## Fe<sub>3</sub>KSiO<sub>7</sub> in P312
DFT-r2SCAN results
total magnetic moment per atom: 0.00 Bohr magnetons per atom

## IrCrSr<sub>2</sub>O<sub>6</sub> in I4/m
DFT-r2SCAN results
total magnetic moment per atom: 0.10 Bohr magnetons per atom

## CaTbMg2 in Fm-3m
DFT-PBE results
formation enthalpy: -0.07 eV/atom

## CuK<sub>2</sub>BN<sub>2</sub> in I4/mmm
DFT-r2SCAN results
shear modulus G: 23 GPa
Young's modulus E: 62 GPa

## Mg<sub>8</sub>CaO<sub>9</sub> in Immm
DFT-HSE06 results
calculated band gap E<sub>g</sub>: 6.21 eV

## HfBa<sub>2</sub>O<sub>4</sub> in I4/mmm
DFT-r2SCAN results
volume: 16.7 Å^3/atom

## MoTaTiO<sub>6</sub> in P-31m, transition: Néel
PBE force theorem, Monte Carlo results
T_N (magnetic force theorem): 335 K

## CrRh<sub>2</sub>Ge in Fm-3m
DFT-PBE results
total magnetic moment per atom: 0.97 Bohr magnetons per atom